DFT results

- gas-phase dissociative ionization e⁻ + GaEtCl2 → GaEtCl + Cl⁺ + 2 e⁻: ωB97M-V//ωB97X-D3(BJ) (remark: not checked against measurements) thermochemical threshold energy at 0 K 17.34 eV
- amorphous InGaZnO4 of low density (5.53 g/cm³), O atom (bonded to 1 In and 2 Ga; 3.75 Å from the defect) at interstitial H (charge -1; as H on metal; nearest metals In at 1.9 Å, In at 2.0 Å, In at 3.6 Å, In at 3.7 Å and In at 3.7 Å): r2SCAN (remark: such values missed their lab check; a learned potential made the glass; usually not the lowest form at this charge) quadrupole coupling C_Q of ¹⁷O 5.37 MHz, field-gradient asymmetry η 0.46